## cubic Rb<sub>2</sub>HgF<sub>6</sub> in Fm-3m
r2SCAN results
Rb 4p orbital occupancy per atom: 6.0
occupied Rb 4p band center relative to the valence band maximum: -7.41 eV
Hg 5d orbital occupancy per atom: 9.3
occupied Hg 5d band center relative to the valence band maximum: -5.75 eV
F 2p orbital occupancy per atom: 5.6
occupied F 2p band center relative to the valence band maximum: -1.87 eV